First-principles data

| Formula | System | Functional | Remark | Result |
|---|---|---|---|---|
| amorphous In-Ga-Zn oxide (In:Ga:Zn = 1:4:1) | O atom (bonded to 3 Ga at 1.86 to 2.05 Å), defect-free, quenched sample 8 | r2SCAN | such values missed their lab check; a learned potential made the glass | C_Q(¹⁷O) 5.12 MHz; electric-field-gradient (EFG) asymmetry η 0.36 |
| amorphous In-Ga-Zn-O (In:Ga:Zn = 4:1:1) | O atom (bonded to 1 In and 2 Zn; 3.06 Å from the defect) at interstitial H (charge -1; as H on metal; nearest metals Ga at 1.6 Å, Zn at 1.8 Å, In at 2.5 Å, Zn at 2.7 Å and Ga at 3.1 Å) | LAK on r2SCAN geometries | such values missed their lab check; a learned potential made the glass; usually not the lowest form at this charge; includes a lasting rearrangement of the glass | C_Q(¹⁷O) 4.57 MHz |
| amorphous indium-zinc oxide (5:1 In:Zn) | O atom (neighbours In at 2.06 Å (which has 5 O), In at 2.09 Å (4 O), In at 2.10 Å (5 O); 2.63 Å from the defect) at interstitial H (charge -1; as H on metal; nearest metals Zn at 1.8 Å, In at 2.0 Å, In at 3.3 Å, In at 3.3 Å and In at 3.4 Å) | r2SCAN | such values missed their lab check; a learned potential made the glass; usually not the lowest form at this charge | C_Q(¹⁷O) 4.53 MHz; electric-field-gradient (EFG) asymmetry η 0.15 |
| amorphous gallium-zinc oxide (1:5 Ga:Zn) | O atom (bonded to 1 Ga and 2 Zn; 2.57 Å from the defect) at interstitial H (charge -1; as H on metal; nearest metals Zn at 1.6 Å, Zn at 1.6 Å, Zn at 2.8 Å, Zn at 2.9 Å and Zn at 3.2 Å) | HSE06 on r2SCAN geometries | such values missed their lab check; a learned potential made the glass; usually not the lowest form at this charge; includes a lasting rearrangement of the glass | C_Q(¹⁷O) 4.93 MHz |
| amorphous In-Ga-Zn oxide (In:Ga:Zn = 2:1:3) | O atom (bonded to 1 In and 3 Zn; 2.81 Å from the defect) at interstitial H (charge +1; as a hydroxyl; nearest metals In at 2.4 Å, Zn at 2.4 Å, Zn at 2.5 Å, Zn at 2.6 Å and Zn at 2.7 Å) | LAK on r2SCAN geometries | such values missed their lab check; a learned potential made the glass | C_Q(¹⁷O) 2.90 MHz |
| amorphous In-Ga-Zn-O (In:Ga:Zn = 5:1:6) | O atom (bonded to 3 In and 1 Zn at 2.08 to 2.30 Å), defect-free, quenched sample 5 | HSE06 on r2SCAN geometries | such values missed their lab check; a learned potential made the glass | C_Q(¹⁷O) 4.53 MHz |
| amorphous InGaZnO4 of low density (5.24 g/cm³) | O atom (neighbours Ga at 1.83 Å (which has 4 O), In at 2.06 Å (5 O), In at 2.08 Å (6 O); 2.65 Å from the defect) at an O vacancy holding one H (charge -1; as H on metal; the missing O was bonded to 1 In, 1 Ga and 1 Zn; nearest metals Ga at 1.5 Å, Zn at 1.7 Å, In at 2.3 Å, Zn at 3.0 Å and Zn at 3.3 Å) | HSE06 on r2SCAN geometries | such values missed their lab check; a learned potential made the glass; it may ionize in a larger cell; metals trap two of the electrons, and in HSE06 such forms are almost never as stable as charge +1 | C_Q(¹⁷O) 6.31 MHz; electric-field-gradient (EFG) asymmetry η 0.12 |
| amorphous gallium-zinc oxide (5:1 Ga:Zn) | O atom (bonded to 2 Ga and 1 Zn at 1.82 to 1.91 Å), defect-free, quenched sample 5 | r2SCAN | such values missed their lab check; a learned potential made the glass | C_Q(¹⁷O) 5.39 MHz; electric-field-gradient (EFG) asymmetry η 0.17 |